Computed values

the gas-phase electron-impact dissociative ionization e + IrCl3(OH) → IrCl3⁺ + OH + 2e was studied in CCSD(T)//ωB97X-D3(BJ) (remark: not checked against measurements; a ground state's spin is unsure), where its thermochemical threshold E_th(0 K) equals 11.92 eV.